## Ta2O5 (tantala) (Pmmn, No. 59), (010) face, film 13.0 angstroms in thickness
AM05 results
ionization potential: 5.4 eV

## Ge3In4O14Si (R-3m, No. 166)
SevenNet-0+D3(BJ) (machine-learned potential) results
elastic Debye temperature: 534.0 K

## NiSi2Ta(100) surface (Pmn2_1, No. 31), film 4.1 angstroms in thickness
rev-vdW-DF2 results
density of states within about 0.2 eV of the Fermi level: 0.601 states/eV per atom

## GeMgO4Zn (Imma, No. 74), point defect Cu_Zn, on 1 of 4 sublattice sites
HSE results
calculated gap between filled and empty levels: 2.846 eV
net spin moment of the cell: 1 μB
largest spin moment on one atom: 0.770 μB

## ThB6 (thorium hexaboride) (Pm-3m, No. 221)
r²SCAN+D4 results
density of states within about 0.2 eV of the Fermi level: 0.214 states/eV per atom

## Mg3O5Zn2(001) surface (Immm, No. 71), film 15.1 angstroms in thickness
HSE results
electron affinity: 3.8 eV

## InGaSe2 (R3m), Pb substituting for In, 1 in 7
PBE+D3(BJ) results
remark: doubtful
net spin moment of the cell: 0.477 μB
largest spin moment on one atom: 0.083 μB

## C2SiV (P3m1, No. 156), point defect Va_Si (q = 0) (site 2 of 2), supercell of 32 atoms
GGA-PBEsol results
remark: doubtful: the average over energy may be far from the value at the Fermi level itself, and can even change the other way
density of states within about 0.4 eV of the Fermi level: 0.465 states/eV per atom

## Ge3Si3Sn2 (Pm, No. 6), point defect Si_i (q = 0), 32-atom host supercell, chemical potentials taken from the elemental phases
r²SCAN results
defect formation energy: 2.7 eV

## rock-salt LaAs (Fm-3m), (001) surface, 15.5 Å film
GGA-PBE results
surface energy: 0.6 J/m²

## AsIMg2 (R3m, No. 160), point defect V_Mg (q = 0) (4-fold site), supercell of 28 atoms
GGA-PBE results
largest shift of a host atom: 0.340 Å

## MoSe4Ta (P-6m2, No. 187)
r²SCAN+rVV10 results
density of states within about 0.4 eV of the Fermi level: 0.341 states/eV per atom

## GeS4SbScSeSn (P3m1, No. 156)
HSE results
calculated band gap: 1.1 eV

## AsGaInP (P3m1, No. 156), point defect V_In (q = 0), supercell of 36 atoms
GGA-PBE results
remark: doubtful
net spin moment of the cell: 0.247 μB
largest spin moment on one atom: 0.042 μB

## KLaO6Ti2 (Pmm2, No. 25), point defect H_O (site 4 of 4), on 1 of 24 sublattice sites
GGA-PBE results
remark: doubtful: it includes the strain energy of another functional's geometry
substitution energy: 3.6 eV

## Ga2NaTe4Tl (I422, No. 97)
r²SCAN results
volume: 30 Å³ per atom